Simulation summary

Hf₃S₃Se₂Te (space group R3, no. 146) by HSE06+D3(BJ) → lowest optical phonon at the zone centre (negative if imaginary) 61.34 cm⁻¹
Ni₃Ir (space group Pm3̄m, no. 221) by r2SCAN meta-GGA → electron-phonon coupling constant λ 0.292, electrons' mean free path at 300 K 6.390 nm
FeMn₂Ti₃ (space group P4/mmm, no. 123), +1.5% biaxial strain in the (001) plane by DFT (PBEsol) → volume 12.9 Å³ per atom
Al2PAs (space group P3m1) by r2SCAN meta-GGA → calculated band gap 2.08 eV
Ru₃Pt₃GeSi₂ (space group P6̄2m, no. 189) by PET-OMAD-S (machine-learned potential) → bulk modulus 241 GPa
BaSr2NiO4 (space group C2/c), at 7.5 GPa by r²SCAN+rVV10 → magnetic moment 0.25 μB per atom
Hg2GeSiSb4 (space group I-4) by MACE-MPA-0 (machine-learned potential) → volume 32.3 Å³ per atom
CdMgO₂ (space group R3m, no. 160) by MACE-MPA-0 (machine-learned potential) → bulk modulus 96 GPa